Simulation summary

rhombohedral Pt6B2Bi (space group R-3m, #166) | r²SCAN | energy of formation -0.22 eV per atom
antiperovskite Sc3InN | r²SCAN+rVV10 | energy of formation -1.31 eV per atom
orthorhombic Rb2ZrO2S (space group Cmcm, #63) | r²SCAN+rVV10 | energy of formation -2.46 eV per atom
rhombohedral Ta2SbSe2 (space group R3m, #160) | r²SCAN+rVV10 | energy of formation -0.55 eV per atom
CuBe2GaTe4 (space group I-4) | HSE06+D3 | energy of formation -0.39 eV per atom
rhombohedral Ti2CBi2 (space group R-3m, #166) | r²SCAN | energy of formation -0.54 eV per atom
LiSbF6 (space group R-3) | r²SCAN+rVV10 | energy of formation -2.78 eV per atom
monoclinic Sr2BiCoO6 (space group P21/c, #14) | r²SCAN+U | energy of formation -2.01 eV per atom